Computed values

Q: What does r2SCAN+rVV10 shifted to the HSE06 gap give for Na<sub>2</sub>TcBr<sub>6</sub> [P2<sub>1</sub>/c]?
A: The refractive index in the long-wavelength limit is 2.12, the high-frequency dielectric constant is 4.50, the 589 nm refractive index is 2.29, the zero-frequency electronic birefringence Δn(0) is 0.023, the optical birefringence at 589 nm is 0.036 and the Abbe coefficient is 6.8.

Q: What does r2SCAN+rVV10 shifted to the HSE06 gap give for SrPb<sub>2</sub>CdCl<sub>8</sub> [P2/m]?
A: The refractive index in the long-wavelength limit is 1.89, the high-frequency dielectric constant is 3.59, the 589 nm refractive index is 1.95, the zero-frequency electronic birefringence Δn(0) is 0.038, the optical birefringence at 589 nm is 0.041 and the Abbe coefficient is 24.

Q: What does r2SCAN shifted to the HSE06 gap give for KPuO<sub>4</sub> [C2/c]?
A: The refractive index in the long-wavelength limit is 2.07, the high-frequency dielectric constant is 4.29, the 589 nm refractive index is 2.18, the zero-frequency electronic birefringence Δn(0) is 0.202, the optical birefringence at 589 nm is 0.232 and the Abbe coefficient is 12.

Q: What does r2SCAN shifted to the HSE06 gap give for Ba<sub>2</sub>RhTaO<sub>6</sub> [P6<sub>3</sub>/mmc]?
A: The refractive index in the long-wavelength limit is 2.21, the high-frequency dielectric constant is 4.89, the 589 nm refractive index is 2.28, the zero-frequency electronic birefringence Δn(0) is 0.052, the optical birefringence at 589 nm is 0.064 and the Abbe coefficient is 24.

Q: What does r2SCAN+rVV10 shifted to the HSE06 gap give for KAgPuS<sub>3</sub> [P2<sub>1</sub>/m]?
A: The refractive index in the long-wavelength limit is 2.60, the high-frequency dielectric constant is 6.77, the 589 nm refractive index is 2.68, the zero-frequency electronic birefringence Δn(0) is 0.612, the optical birefringence at 589 nm is 0.555 and the threshold energy for direct absorption of 1 per micrometer is 1.06 eV.

Task: estimate the r2SCAN+rVV10 shifted to the HSE06 gap result for Cs<sub>2</sub>ThS<sub>3</sub> [C2/m].
Answer: refractive index in the long-wavelength limit 2.09, high-frequency dielectric constant 4.37, 589 nm refractive index 2.18, zero-frequency electronic birefringence Δn(0) 0.038, optical birefringence at 589 nm 0.048 and Abbe coefficient 17

Q: What does r2SCAN shifted to the HSE06 gap give for KRhF4 [C2/c]?
A: The refractive index in the long-wavelength limit is 1.72, the high-frequency dielectric constant is 2.95, the 589 nm refractive index is 1.77, the zero-frequency electronic birefringence Δn(0) is 0.074, the optical birefringence at 589 nm is 0.121 and the Abbe coefficient is 15.

Q: What does r2SCAN shifted to the HSE06 gap give for Ag2PdIrF8 [P-1]?
A: The refractive index in the long-wavelength limit is 1.98, the high-frequency dielectric constant is 3.93, the 589 nm refractive index is 2.12, the zero-frequency electronic birefringence Δn(0) is 0.371, the optical birefringence at 589 nm is 0.360 and the threshold energy for direct absorption of 1 per micrometer is 1.73 eV.

Task: estimate the r2SCAN shifted to the HSE06 gap result for rocksalt magnesium selenide.
Answer: refractive index in the long-wavelength limit 2.43, high-frequency dielectric constant 5.90, 589 nm refractive index 2.55, Abbe coefficient 16, threshold energy for direct absorption of 1 per micrometer 3.55 eV and calculated E<sub>onset</sub> − E<sub>g</sub> 0.90 eV
Experimentally, MgSe (Fm-3m) has a refractive index of 2.44 (rock salt, at 589 nm) and an electronic permittivity of 5.9 (rock salt).

Task: estimate the r2SCAN+rVV10 shifted to the HSE06 gap result for Na<sub>2</sub>HoTmSe<sub>4</sub> [P2/m].
Answer: refractive index in the long-wavelength limit 2.36, high-frequency dielectric constant 5.59, 589 nm refractive index 2.51, zero-frequency electronic birefringence Δn(0) 0.131, optical birefringence at 589 nm 0.177 and threshold energy for direct absorption of 1 per micrometer 3.65 eV

Task: estimate the r2SCAN+rVV10 shifted to the HSE06 gap result for C9H10NO12Tb [P-1].
Answer: refractive index in the long-wavelength limit 1.69, high-frequency dielectric constant 2.84, 589 nm refractive index 1.72, zero-frequency electronic birefringence Δn(0) 0.198, optical birefringence at 589 nm 0.223 and Abbe coefficient 31

Q: What does r2SCAN shifted to the HSE06 gap give for Sr2RhO3 [Immm]?
A: The refractive index in the long-wavelength limit is 3.28, the high-frequency dielectric constant is 10.8, the zero-frequency electronic birefringence Δn(0) is 2.492, the optical birefringence at 589 nm is 0.705, the threshold energy for direct absorption of 1 per micrometer is 1.45 eV and the calculated E<sub>onset</sub> − E<sub>g</sub> is 0.03 eV.

Task: estimate the r2SCAN+rVV10 shifted to the HSE06 gap result for sulfur dichloride (SCl<sub>2</sub>) [P2<sub>1</sub>2<sub>1</sub>2<sub>1</sub>].
Answer: refractive index in the long-wavelength limit 2.02, high-frequency dielectric constant 4.07, 589 nm refractive index 2.12, zero-frequency electronic birefringence Δn(0) 0.357, optical birefringence at 589 nm 0.424 and Abbe coefficient 12

Q: What does r2SCAN+rVV10 shifted to the HSE06 gap give for cadmium selenide (CdSe) [P6<sub>3</sub>/m]?
A: The refractive index in the long-wavelength limit is 2.26, the high-frequency dielectric constant is 5.12, the 589 nm refractive index is 2.58, the zero-frequency electronic birefringence Δn(0) is 0.047, the optical birefringence at 589 nm is 0.021 and the threshold energy for direct absorption of 1 per micrometer is 1.88 eV.
In the lab, CdSe (P63mc) shows a refractive index of 2.5 (infrared transparency range) and a size of the birefringence of 0.019 (single crystal, positive (ne > no)). In the lab, CdSe (wurtzite, P63mc) shows an electronic permittivity of 5.98 (averaged).

Q: What does r2SCAN+rVV10 shifted to the HSE06 gap give for CsKPbCl4 [I4mm]?
A: The refractive index in the long-wavelength limit is 1.77, the high-frequency dielectric constant is 3.12, the 589 nm refractive index is 1.83, the zero-frequency electronic birefringence Δn(0) is 0.033, the optical birefringence at 589 nm is 0.057 and the Abbe coefficient is 16.

Task: estimate the r2SCAN+U shifted to the HSE06 gap result for Magnéli phase Ti<sub>6</sub>O<sub>11</sub>.
Answer: refractive index in the long-wavelength limit 2.73, high-frequency dielectric constant 7.45, 589 nm refractive index 1.97, zero-frequency electronic birefringence Δn(0) 0.771, optical birefringence at 589 nm 0.790 and threshold energy for direct absorption of 1 per micrometer 1.20 eV

Task: estimate the r2SCAN+rVV10 shifted to the HSE06 gap result for AcBr2F [R3m].
Answer: refractive index in the long-wavelength limit 1.83, high-frequency dielectric constant 3.35, 589 nm refractive index 1.86, zero-frequency electronic birefringence Δn(0) 0.003, optical birefringence at 589 nm 0.003 and Abbe coefficient 38

Q: What does r2SCAN+rVV10 shifted to the HSE06 gap give for Sr<sub>3</sub>PbCl<sub>8</sub> [I4/mmm]?
A: The refractive index in the long-wavelength limit is 1.80, the high-frequency dielectric constant is 3.25, the 589 nm refractive index is 1.84, the zero-frequency electronic birefringence Δn(0) is 0.001, the optical birefringence at 589 nm is 0.001 and the Abbe coefficient is 34.

Q: What does r2SCAN+rVV10 shifted to the HSE06 gap give for C<sub>12</sub>H<sub>11</sub>ClFeO [P2<sub>1</sub>]?
A: The refractive index in the long-wavelength limit is 1.78, the high-frequency dielectric constant is 3.16, the 589 nm refractive index is 1.81, the zero-frequency electronic birefringence Δn(0) is 0.101, the optical birefringence at 589 nm is 0.130 and the Abbe coefficient is 30.

Task: estimate the r2SCAN shifted to the HSE06 gap result for CuSn(SO<sub>4</sub>)<sub>2</sub> [P-1].
Answer: refractive index in the long-wavelength limit 1.82, high-frequency dielectric constant 3.32, 589 nm refractive index 1.85, zero-frequency electronic birefringence Δn(0) 0.093, optical birefringence at 589 nm 0.106 and Abbe coefficient 40

Task: estimate the r2SCAN+rVV10 shifted to the HSE06 gap result for C<sub>16</sub>H<sub>13</sub>ClINO [P-1].
Answer: refractive index in the long-wavelength limit 1.86, high-frequency dielectric constant 3.46, 589 nm refractive index 1.93, zero-frequency electronic birefringence Δn(0) 0.218, optical birefringence at 589 nm 0.255 and Abbe coefficient 15

Q: What does r2SCAN+U+rVV10 shifted to the HSE06 gap give for Cs<sub>3</sub>LiCr<sub>2</sub>Cl<sub>9</sub> [C2/m]?
A: The refractive index in the long-wavelength limit is 2.61, the high-frequency dielectric constant is 6.79, the 589 nm refractive index is 1.63, the zero-frequency electronic birefringence Δn(0) is 1.402, the optical birefringence at 589 nm is 0.873 and the threshold energy for direct absorption of 1 per micrometer is 0.57 eV.

Q: What does r2SCAN shifted to the HSE06 gap give for CaPdTeO6 [P-31c]?
A: The refractive index in the long-wavelength limit is 2.14, the high-frequency dielectric constant is 4.56, the 589 nm refractive index is 2.23, the zero-frequency electronic birefringence Δn(0) is 0.226, the optical birefringence at 589 nm is 0.272 and the Abbe coefficient is 16.

Task: estimate the r2SCAN+rVV10 shifted to the HSE06 gap result for Sr2ZnSbAs [Cmc21].
Answer: refractive index in the long-wavelength limit 2.99, high-frequency dielectric constant 8.96, 589 nm refractive index 3.86, zero-frequency electronic birefringence Δn(0) 0.236, optical birefringence at 589 nm 0.521 and threshold energy for direct absorption of 1 per micrometer 1.83 eV